At the r2SCAN+rVV10 level, the reaction Hf(NMe2)4 → Hf(NMe2)3* + NMe2* (dissociative adsorption) on bare InP(110) surface (1.47 nm² surface cell) (remark: the saddle may be that of another motion) shows a transition-state interatomic distance of the Hf–P bond made in the reaction of 2.57 Å, a transition-state interatomic distance of the N–In bond made in the reaction of 2.12 Å, a d(Hf–N) at the TS (bond cleaved) of 3.78 Å and a lower bound on ν_imag at the transition state of 29 cm^-1.